With DFT-PBEsol, we obtain for ordered Si0.0625Ge0.9375 (space group P3m1, no. 156) (ε_biax = +1% in the (0001) plane) a calculated VBM–CBM gap of 0.00 eV.

With PET-OMat-S (machine-learned potential), we obtain for NbCo2Ni (space group P4/mmm, no. 123) (remark: without LO-TO splitting) a top zone-centre optical mode of 231 1/cm.